Simulation summary

amorphous phase of LaAlO$_{3}$, reaction Al-O + H2 → Al-H + H-O of one molecule with one Al-O bond, at one 1.76 Å bond picked for a low transition state, with the attacked Al bonded to 4 O, and the leaving O to 1 Al and 3 La at angles of 84°, 123° and 131° to the bond, in the product; r²SCAN+rVV10 (remark: a learned potential made the glass; other bonds change too; the attacked bond doesn't fully break); Bader charge on Al at the site of attack: 2.48 e; q$_{Bader}$(leaving O): -1.49 e; Bader charge on the attacking H atom of the molecule: -0.71 e; Bader effective charge of the H atom that undergoes transfer: 0.63 e